Computed values

[r2SCAN] Zr5AgGe3 (zirconium silver germanide) (P63/mcm, hexagonal): Zr–Ge nearest-neighbor distance = 2.79 angstrom, Zr–Ag nearest-neighbor distance = 2.85 angstrom, smallest zirconium–zirconium separation d_min = 2.86 angstrom
[r2SCAN] Nb4VSn2 (R-3m): Nb–V nearest-neighbor distance = 2.69 angstrom, smallest niobium–niobium separation d_min = 2.76 angstrom, Nb–Sn nearest-neighbor distance = 2.87 angstrom
[r2SCAN] Ba-Sr-In-Al compound Ba3Sr2InAl5 (P-6m2, hexagonal): smallest aluminum–aluminum separation d_min = 2.72 angstrom, Ba–In nearest-neighbor distance = 3.44 angstrom, Sr–Al nearest-neighbor distance = 3.44 angstrom, Ba–Al nearest-neighbor distance = 3.60 angstrom
[r2SCAN] Pd-Pt-Al compound PdPtAl2 (P21, monoclinic): Pd–Al nearest-neighbor distance = 2.57 angstrom, Pt–Al nearest-neighbor distance = 2.57 angstrom
[r2SCAN] CuPS (Pnma, orthorhombic): P–S nearest-neighbor distance = 2.12 angstrom, Cu–P nearest-neighbor distance = 2.20 angstrom
[r²SCAN+rVV10] C8H8Br2O (P21, monoclinic): H–O nearest-neighbor distance = 0.98 angstrom, C–H nearest-neighbor distance = 1.08 angstrom, C–O nearest-neighbor distance = 1.36 angstrom, smallest carbon–carbon separation d_min = 1.38 angstrom, C–Br nearest-neighbor distance = 1.89 angstrom
[r²SCAN+U] LaNp2O6 (lanthanum neptunium oxide) (P-1, triclinic): Np–O nearest-neighbor distance = 2.09 angstrom, La–O nearest-neighbor distance = 2.42 angstrom
[r2SCAN] Ba2Ir3As4 (barium iridium arsenide) (Fmmm, orthorhombic): Ir–As nearest-neighbor distance = 2.46 angstrom, Ba–As nearest-neighbor distance = 3.40 angstrom